{"formula": "molybdenite (MoS₂)", "sg": "P6₃/mmc, #194", "case": "silver at the molybdenum position (Ag(Mo))", "xc": "DD-RSH-CAM", "remark": "less sure for a partly filled d or f shell", "trap level Et − Ev (0/−) [eV]": 0.55, "trap depth Ec − Et (0/−) [eV]": 0.92, "trap level Et − Ev (−/2−) [eV]": 1.09, "trap depth Ec − Et (−/2−) [eV]": 0.37}
{"formula": "monoclinic Ga₂O₃", "case": "pair made of a vacancy on the oxygen sublattice and a vacancy on the oxygen sublattice (V(O)–V(O)), O sites with 3 Ga ligands, mean bond length 1.87 Å, and 3 Ga ligands, mean bond length 1.87 Å, net spin moment 1 μB when the charge is +1 and 0 μB when it is 0, metastable geometry at charge +1", "xc": "HSE06 hybrid DFT", "remark": "one charge is never the lowest (negative U)", "trap level Et − Ev (+/0) [eV]": 1.92, "trap depth Ec − Et (+/0) [eV]": 2.29}
{"formula": "lone Pd adatom on free-standing Cairo-pentagonal monolayer PdS₂", "xc": "rev-vdW-DF2", "remark": "such values missed their lab check", "trap level Et − Ev (+/0) [eV]": -0.32, "trap depth Ec − Et (+/0) [eV]": 1.62, "(+1/0) charge transition level relative to the vacuum level [eV]": -6.10, "trap level Et − Ev (0/−) [eV]": 1.43, "trap depth Ec − Et (0/−) [eV]": -0.13, "(0/-1) charge transition level relative to the vacuum level [eV]": -4.35}
{"formula": "HfO₂", "sg": "Pca2₁, #29", "case": "interstitial ruthenium (Ruᵢ)", "xc": "HSE06 hybrid DFT", "remark": "a lower state may be missing; less sure for a partly filled d or f shell; a charge may not be stable; the host's gap may be too narrow; this method missed its lab check", "trap level Et − Ev (2+/+) [eV]": 3.65, "trap depth Ec − Et (2+/+) [eV]": 2.43, "trap level Et − Ev (+/0) [eV]": 3.65, "trap depth Ec − Et (+/0) [eV]": 2.43}